DFT results

r-Al2Ti, (001) face, 6.0 Å slab
functional: WC
density of states within about 0.2 eV of the Fermi level: 0.433 states/eV per atom

NbTe4 [No. 124], (100) face, 19.5 Å slab
functional: BEEF-vdW
theoretical band gap: 0.0 eV
measured: bulk NbTe4 (P4/mcc): band gap 0 eV (metallic, no gap)

CFeLa2Zn [No. 123], Ga_Zn, 16.7% Ga doping
functional: DFT-PBEsol
remark: doubtful
density of states within about 0.4 eV of the Fermi level: 0.708 states/eV per atom
spin polarisation near the Fermi level: -3.70 %
net spin moment of the cell: 0.172 μB
largest spin moment on one atom: 0.922 μB

SrCu4Sn [F-43m], Ag substituting for Cu, 1 in 16
functional: SCAN+rVV10
theoretical gap between filled and empty levels: 0.103 eV

SnGe3O8 [Cmmm], P substituting for O (site 1 of 3), 1 in 16
functional: DFT-PBEsol
remark: doubtful: the cell isn't fully relaxed
net spin moment of the cell: 0.490 μB
largest spin moment on one atom: 0.074 μB

Pd2OCl2 [I41/amd], neutral Pd vacancy, 30-atom cell
functional: DFT (LDA)
remark: doubtful: the moment doesn't fit the electron count, so bands are partly filled on this k-mesh
theoretical widest gap near the Fermi level: 0.411 eV
theoretical gap between filled and empty levels: 0.000 eV

SeZn [No. 59], (010) face, 18.4 Å slab
functional: WC
electron affinity: 4.2 eV
measured: SeZn (F-43m): electron affinity 4.09 eV (300 K)

BaF6Mo, thin (11-20)-oriented layer, film thickness ~11 Å, plane indexed on the ordered lattice, Br replacing the outermost F atoms
functional: mBEEF
magnetic moment: 0.2 μB per atom